Calculated properties

When Ca6S2OCl6 (space group P-31m, no. 162) is calculated with rev-vdW-DF2 (remark: doubtful: it includes the strain energy of another functional's geometry), the energy of mixing from Ca2SCl2 and Ca2OCl2 in the P-3m1 structure is 31.32 meV/atom.